When a Zn atom (neighbours O at 1.89, 1.90 and 1.99 Å; nearest metal Ga at 3.02 Å; 4.55 Å from the defect) at an O vacancy with one H 2.1 Å away (charge 0; as H on metal; the missing O was bonded to 1 Ga and 3 Zn; the metals nearest to the vacant site are Ga at 1.7 Å, Zn at 2.1 Å, Zn at 2.4 Å, Zn at 2.4 Å and Zn at 3.3 Å) in amorphous oxide of Ga and Zn in the atomic ratio 1:2 is calculated with DFT-r2SCAN (remark: a learned potential made the glass; it may ionize in a larger cell; this form is never the stable one in HSE06), the net s spin on the atom (in its PAW sphere) is 0.007 electrons, the net p spin on the atom (in its PAW sphere) is 0.002 electrons and the net d spin on the atom (in its PAW sphere) is 0.000 electrons.
When an O atom (neighbours Ga at 1.85 Å (which has 3 O), Zn at 1.91 Å (3 O), Zn at 1.98 Å (4 O); 2.87 Å from the defect) at an O vacancy holding one H (charge 0; as H on metal; the missing O was bonded to 2 Ga and 2 Zn; nearest metals Zn at 1.7 Å, Zn at 2.0 Å, Ga at 2.2 Å, Ga at 2.4 Å and Zn at 3.4 Å) in glassy InGaZnO4 is calculated with DFT-r2SCAN (remark: a learned potential made the glass; this form is never the stable one in HSE06), the net s spin on the atom (in its PAW sphere) is 0.006 electrons and the net p spin on the atom (in its PAW sphere) is 0.057 electrons.
We ran LAK on r2SCAN geometries on an In atom (neighbours O at 2.10, 2.10, 2.20, 2.21, 2.26 and 2.34 Å; nearest metal Ga at 3.08 Å; 4.64 Å from the defect) at an O vacancy holding one H (charge 0; as H on metal; the missing O was bonded to 1 In and 2 Ga; nearest metals Ga at 1.7 Å, In at 2.1 Å, Ga at 2.4 Å, In at 3.0 Å and Ga at 3.6 Å) in amorphous In-Ga oxide (In:Ga = 1:2) (remark: a learned potential made the glass; it may ionize in a larger cell; this form is never the stable one in HSE06) and found that its net s spin on the atom (in its PAW sphere) is 0.003 electrons, its net p spin on the atom (in its PAW sphere) is 0.001 electrons and its net d spin on the atom (in its PAW sphere) is 0.001 electrons.